Simulation summary

SOGGA11 predicts that LiICl₂ (space group P6₃/mmc) has a mean electron effective mass of 0.83 m_e.
optB86b-vdW predicts that C5FeO5 (space group C2/c) (at 8 GPa) has a mean electron effective mass of 4.10 m_e.
r2SCAN+D3(BJ) gives C₂H₆Cl₅SeTa (space group Cmc2₁) (-1% (001) biaxial strain) (remark: doubtful) a mean electron effective mass of 4.69 m_e.
rSCAN gives KFr₃Br₄ (space group Cmmm) (+3% axial strain along [010] at fixed cross-section) a mean electron effective mass of 0.36 m_e.
TASK gives SnZr₂SSe₅ (space group P3m1) a mean electron effective mass of 0.49 m_e.
HSE06 predicts that ordered Hf₀.₂₅Zr₀.₇₅S₁.₅Se₀.₅ (space group P3m1) has a mean electron effective mass of 0.64 m_e.
r2SCAN+D3(BJ) predicts that C₁₄H₈Se₂ (space group P2₁/c) (-1% (100) biaxial strain) has a mean electron effective mass of 2.16 m_e.
vdW-DF-C09 gives PdK₂S₂ (space group Cmc2₁) a mean electron effective mass of 0.79 m_e.
rVV10 gives Al₇As₄Sb₃ (space group R3) a mean electron effective mass of 0.08 m_e.
r²SCAN predicts that NaCuZrSe3 (space group Cmcm) (remark: doubtful) has a mean electron effective mass of 0.48 m_e.
LDA predicts that C₁₄H₁₂F₄I₂N₂ (space group P2₁/c) has a mean electron effective mass of 1.80 m_e.
rVV10 gives C4H10Br2CuN10 (space group P-1) (at 2 GPa) (remark: doubtful) a mean electron effective mass of 4.70 m_e.
HSE06 gives TiLa₃O₄Cl₅ (space group Pnma) (-2% (100) biaxial strain) a mean electron effective mass of 2.00 m_e.
LDA gives ZrAl₂O₅ (space group Cmcm) a mean electron effective mass of 1.49 m_e.
HLE16 gives NaGeP (space group P6₃mc) a mean electron effective mass of 0.34 m_e.
BLYP predicts that WMoTl₂BaO₈ (space group R3m) (remark: doubtful) has a mean electron effective mass of 2.57 m_e.
HSE06 gives MgCaRb₂As₂ (space group P4̄m2) a mean electron effective mass of 0.18 m_e.
TASK gives C6H4ClN3 (space group Fdd2) (remark: doubtful) a mean electron effective mass of 2.33 m_e.
MS-B86bl predicts that ZnHgMgTe₃ (space group Imm2) has a mean electron effective mass of 0.08 m_e.
GGA-PBEsol gives Rb5LiSbAs (space group R3m) a mean electron effective mass of 0.13 m_e.
HSE06 gives AlScMgTe₄ (space group I4̄) (+0.5% [110] uniaxial strain) a mean electron effective mass of 0.50 m_e.
r2SCAN+D4 predicts that C₆H₁₄N₂O₁₀ (space group P1̄) has a mean electron effective mass of 4.93 m_e.
GLLB-SC gives C2HgN2 (space group I-42d) a mean electron effective mass of 1.59 m_e.
HISS predicts that CS2 (space group Cmce) (at 4 GPa) has a mean electron effective mass of 0.81 m_e.